Computed values

crystal & symmetry & case & theory & remark & result \\
\hline
Ca2Sn2SbP & P4mm & - & PET-MAD-S 1.6 (machine-learned potential) & - & lowest optical phonon frequency at Γ (imaginary shown as negative) 30.63 cm-1 \\
GaLa$_3$Mg$_2$ & P-3m1, No. 164 & with the lattice vectors of La$_3$In$_2$Ga & GGA-PBEsol & - & lowest optical phonon frequency at Γ (imaginary shown as negative) 52.99 cm-1 \\
Ca2BiBr & R-3m & - & PET-MAD-S 1.6 (machine-learned potential) & - & lowest optical phonon frequency at Γ (imaginary shown as negative) 51.04 cm-1 \\
As$_2$BrCClSr$_2$ & Cm, No. 8 & - & optB88-vdW & - & lowest optical phonon frequency at Γ (imaginary shown as negative) 34.22 cm-1 \\
CrB-type GeY & - & +1.6% biaxial strain parallel to (001), zero out-of-plane strain & r²SCAN & - & lowest optical phonon frequency at Γ (imaginary shown as negative) 103.0 cm-1 \\
MoSiV & P4/nmm, No. 129 & - & MACE-MPA-0 (machine-learned potential) & - & lowest optical phonon frequency at Γ (imaginary shown as negative) 115.1 cm-1 \\
Bi$_2$CoO$_6$ & P-31m, No. 162 & ε_[0001] = +1.6%, uniaxial & SevenNet-l3i5 (machine-learned potential) & - & lowest optical phonon frequency at Γ (imaginary shown as negative) 40.82 cm-1 \\
Mo$_3$NbRu$_2$ & Amm2, No. 38 & - & GGA-PBEsol & - & lowest optical phonon frequency at Γ (imaginary shown as negative) 10.85 cm-1 \\
Ba$_2$Rh$_2$Zn & R-3m, No. 166 & - & PET-OMat-S (machine-learned potential) & - & lowest optical phonon frequency at Γ (imaginary shown as negative) 24.74 cm-1 \\
F$_6$SnSr & R-3, No. 148 & - & PET-MAD-S 1.6 (machine-learned potential) & - & lowest optical phonon frequency at Γ (imaginary shown as negative) 92.87 cm-1 \\
CaSe & R3m, No. 160 & - & r²SCAN & - & lowest optical phonon frequency at Γ (imaginary shown as negative) 104.8 cm-1; average lattice thermal conductivity at 300 K 5.492 W/m-K; lattice contribution to the thermal conductivity normal to the c axis at 300 K 5.797 W/m-K; phonon thermal conductivity along the c-axis at 300 K 4.881 W/m-K; average κ$_L$ at 300 K (isotopically pure) 5.745 W/m-K \\
C$_4$S$_6$ & P2$_1$/c, No. 14 & - & rVV10 & - & lowest optical phonon frequency at Γ (imaginary shown as negative) 53.36 cm-1 \\
AgCuInSc & F-43m, No. 216 & under biaxial strain of -1% in the (001) plane & PET-OMat-S (machine-learned potential) & - & lowest optical phonon frequency at Γ (imaginary shown as negative) 100.2 cm-1 \\
Rh5Pt & P4/mmm & on the lattice of Pd5Pt & HSE & doubtful: it relaxed to a cell whose proportions differ from the given one's by over 8% & lowest optical phonon frequency at Γ (imaginary shown as negative) 79.69 cm-1 \\
Ta2NbPt & Fm-3m & - & DFT-LDA & - & lowest optical phonon frequency at Γ (imaginary shown as negative) 122.3 cm-1 \\
Ca$_4$O$_{13}$Sc$_6$ & I-43m, No. 217 & - & MACE-MPA-0 (machine-learned potential) & - & lowest optical phonon frequency at Γ (imaginary shown as negative) 64.02 cm-1 \\
CaMgZn2Ga & I-4m2 & - & HSE & - & lowest optical phonon frequency at Γ (imaginary shown as negative) 98.19 cm-1 \\
AsBi$_3$Se$_3$Te$_3$ & R3m, No. 160 & with the lattice vectors of Bi$_3$SbSe$_3$Te$_3$ & PET-MAD-S 1.6+D3(BJ) (machine-learned potential) & - & lowest optical phonon frequency at Γ (imaginary shown as negative) 14.11 cm-1 \\
Ge$_2$NiPdSi$_2$ & R-3m, No. 166 & - & SevenNet-0 (machine-learned potential) & doubtful: it relaxed to a cell whose proportions differ from the given one's by over 8% & lowest optical phonon frequency at Γ (imaginary shown as negative) 38.90 cm-1 \\
BaCa2Br6 & P-31m & +2.4% uniaxial strain along [0001], other dimensions held & HSE & - & lowest optical phonon frequency at Γ (imaginary shown as negative) 32.39 cm-1 \\
ordered In$_{0.25}$Al$_{0.75}$As$_{0.5}$Sb$_{0.5}$ & R3m, No. 160 & under biaxial strain of +3% in the (0001) plane & GGA-PBEsol & - & lowest optical phonon frequency at Γ (imaginary shown as negative) 39.39 cm-1 \\
In$_2$O$_3$ & P6$_3$/mmc, No. 194 & - & r²SCAN & - & lowest optical phonon frequency at Γ (imaginary shown as negative) 68.56 cm-1 \\
InLiSSe & I2$_1$2$_1$2$_1$, No. 24 & ε_[100] = -1.5%, uniaxial & r²SCAN & - & lowest optical phonon frequency at Γ (imaginary shown as negative) 76.00 cm-1; average high-frequency dielectric constant 5.026; direction-averaged n(0) 2.242 \\
WCo3Al2 & P4/mmm & - & r²SCAN & - & lowest optical phonon frequency at Γ (imaginary shown as negative) 125.5 cm-1 \\